* ordered IrCl₀.₅Br₂.₅ (space group #38): DFT-r2SCAN average electron effective mass 1.25 m_0